Cd2Pb2Sb3P [C2] by r2SCAN+rVV10 => bulk modulus 44 GPa
GeV2O6 [P42/mnm] by r2SCAN+U => bulk modulus 262 GPa
MgAlON [Pca21] by diffusion Monte Carlo on cohesion (with LDA's fixed nodes, against r2SCAN) => DMC correction to E_coh 0.00 eV per atom
SrMoO3 [Imma] by r²SCAN => volume 12.6 Å3/atom
ZnSb2O6 [P42/mnm], (101) face by r²SCAN => surface energy γ 1.43 J/m2
Na2O2 [P-62m], (10-12) face by r²SCAN (remark: may be polar) => surface energy γ 0.80 J/m2
V13Rh3 [Amm2] by r²SCAN => bulk modulus 220 GPa
CuNi2Te4 [Fd-3m] by r²SCAN => volume 22.5 Å3/atom
Li4Ni5O10 [P-1] by r²SCAN => bulk modulus 127 GPa
AgHg2InSe4 [I-42m] by r2SCAN+rVV10 => modulus of elasticity in shear 12 GPa, E-modulus 33 GPa
spinel MnRh2O4 by r²SCAN => D_calc 6.76 g/cm³, energy relative to competing phases 46 meV atom⁻¹, cohesive energy per atom 4.88 eV per atom
PdGa2 [Fm-3m], (111) face by r²SCAN => vacuum work function 4.30 eV
MgVF5 [C2/c] by r2SCAN+U => volume 12.2 Å3/atom
Tl3OCl [P63/mmc], (11-20) surface by r2SCAN+rVV10 => surface energy γ 0.26 J/m2
Sb2TeSe2 [R3m] by QSGW with the vertex => vertex-corrected QSGW band gap 0.64 eV, vertex-corrected QSGW direct band gap 0.64 eV
C15b ZrCu5 by r²SCAN => modulus of elasticity in shear 66 GPa, E-modulus 173 GPa
K-struvite (KMgPO4·6H2O) by r2SCAN+rVV10 => net magnetization 0.00 μB/atom
Dy2CuGe4O12 [P-1] by r²SCAN => modulus of elasticity in shear 44 GPa, E-modulus 116 GPa
MnSeO3 [Pnma] by r2SCAN+U => net magnetization 0.00 μB/atom
cubic BaF2 [Fm-3m] by r2SCAN+U => net magnetization 0.00 μB/atom
Fe7Ni5 [Cmmm] by r2SCAN+DMFT at 600 K with a fixed double counting => magnetic-ion contribution to the states at the poorer edge of the DMFT gap (0 if there is no gap or a wide band sets it) 0.00 %
Co4Ga3Ge [R3] by r²SCAN => D_calc 8.82 g/cm³, energy relative to competing phases 50 meV atom⁻¹, cohesive energy per atom 4.03 eV per atom, total density of states (TDOS) at EF 0.77 per eV per atom
AgAlSeS [Pmm2] by derived from AFQMC on cohesion (with the RPA's size correction) => cohesive energy gain due to electron correlation 1.49 eV per atom
HfNi5 [F-43m] by the RPA on a reaction (on r2SCAN's orbitals) => energy released on reaction with solid S (RPA) 1.74 eV per S atom
Ba2B10O17 [P-1] by diffusion Monte Carlo on cohesion (with LDA's fixed nodes) => DMC cohesive energy 6.66 eV per atom
zinc-blende MgS by r2SCAN+rVV10 => E_form -1.64 eV per atom; vs expt.: MgS (Fm-3m): formation enthalpy = -1.793 eV/atom (298.15 K)
ZrMnB4 [Pbam] by r²SCAN => calculated bandgap 0.00 eV
BaCu3O4 [Cmmm] by r²SCAN => E_form -1.31 eV per atom
V3W3Si2 [Pmm2] by r2SCAN+rVV10 => E_form -0.38 eV per atom
FeO [C2/c] by the RPA on the spins' coupling (on r2SCAN+U's orbitals) => E_AFM − EFM (RPA) -22 meV per magnetic atom
CdZn2O3 [Imm2] by HSE => calculated Eg^dir 1.71 eV
Sb4Te3 [R-3m] by r2SCAN+D4 => net magnetization 0.00 μB/atom